When Bi1 In1 O6 Sb1 Y1 [#146] (external pressure of 2 GPa) is calculated with r²SCAN+D3(BJ), the frequency of the lowest Γ-point optical mode (negative values denote imaginary frequencies) is 84.39 cm^-1, the mean clamped-ion dielectric constant is 4.831, the static refractive index n(0) averaged over directions is 2.198 and the birefringence (n_e − n_o) is -0.083.

We ran r²SCAN on PbMoF6 [R-3] (remark: doubtful: it relaxed to a cell whose proportions differ from the given one's by over 8%) and found that its frequency of the lowest Γ-point optical mode (negative values denote imaginary frequencies) is 70.69 cm^-1.